DFT results

- cubic MgMoCo (space group F-43m, #216): DFT (r2SCAN) formation energy 0.59 eV/atom
- triclinic HfSnMoTe6 (space group P1, #1): r2SCAN+rVV10 formation energy -0.44 eV/atom
- orthorhombic Co3B2 (space group Pmmn, #59): DFT (r2SCAN) formation energy -0.20 eV/atom
- rhombohedral LiZnTiF7 (space group R3, #146): DFT (r2SCAN) formation energy -3.20 eV/atom
- monoclinic MoOBr2 (space group C2/c, #15): HSE06+D3 formation energy -1.05 eV/atom
- Nb2FeCo (space group P4/nmm): DFT (r2SCAN) formation energy 0.13 eV/atom
- tetragonal NaBaTaReO6 (space group P4/nmm, #129): hybrid DFT (HSE06) formation energy -2.43 eV/atom
- orthorhombic HfGeAs2 (space group Pmmn, #59): r2SCAN+rVV10 formation energy -0.55 eV/atom
- GeS4 (space group Fdd2): r2SCAN+rVV10 formation energy -0.21 eV/atom
- rhombohedral BiIn3Te6 (space group R-3m, #166): r2SCAN+rVV10 formation energy -0.28 eV/atom
- Fe21Pd7N6 (space group R-3): DFT (r2SCAN) formation energy -0.13 eV/atom
- tetragonal PtGaO4 (space group I4_1md, #109): DFT (r2SCAN) formation energy -1.14 eV/atom
- triclinic ZrAs2Se5 (space group P-1, #2): r2SCAN+rVV10 formation energy -0.66 eV/atom
- monoclinic Ba7Ir6O19 (space group C2/m, #12): DFT (r2SCAN) formation energy -1.90 eV/atom
- cubic V3Mn4Ga (space group Im-3m, #229): DFT (PBEsol) formation energy -0.23 eV/atom
- tetragonal Fe14CoGaGe4 (space group I-4, #82): DFT (r2SCAN) formation energy -0.05 eV/atom
- tetragonal Fe12Pd4N3 (space group P4/mmm, #123): DFT (r2SCAN) formation energy -0.12 eV/atom
- Cs2HgSnTe4 (space group I-42m): r2SCAN+rVV10 formation energy -0.73 eV/atom
- rhombohedral Cu2RhTiO6 (space group R-3m, #166): DFT (r2SCAN) formation energy -1.38 eV/atom
- monoclinic FeGeO3(OH) (space group Cc, #9): DFT (r2SCAN) formation energy -1.55 eV/atom
- trigonal Fe7Pd4Ga (space group P-3m1, #164): DFT (r2SCAN) formation energy -0.12 eV/atom
- cubic ReSeS (space group F-43m, #216): r2SCAN+rVV10 formation energy -0.41 eV/atom
- KMn2S2 (space group I4/mmm): r2SCAN+rVV10 formation energy -1.06 eV/atom
- monoclinic ClF (space group P2_1/c, #14): rev-vdW-DF2 formation energy -0.49 eV/atom
- orthorhombic MgCoSnS3 (space group Pnma, #62): DFT (r2SCAN) formation energy -0.83 eV/atom
- triclinic V2O3 (space group P-1, #2): r2SCAN+U formation energy -2.49 eV/atom; vs experimental value: V2O3 (R-3c): formation enthalpy = -290 kcal/mol (298 K)
- hexagonal VMn3Al2C2 (space group P6_3/mmc, #194): DFT (r2SCAN) formation energy -0.27 eV/atom
- monoclinic TiTcO4 (space group P2_1/c, #14): DFT (r2SCAN) formation energy -2.49 eV/atom
- monoclinic GaSnSbSe5 (space group P2_1/m, #11): r2SCAN+rVV10 formation energy -0.46 eV/atom
- InThMo2N5 (space group P3): DFT (r2SCAN) formation energy -0.74 eV/atom
- triclinic KNa13LaTcSi4O20 (space group P1, #1): DFT (r2SCAN) formation energy -2.33 eV/atom
- monoclinic SrMn3O4 (space group C2/c, #15): r2SCAN+U formation energy -2.22 eV/atom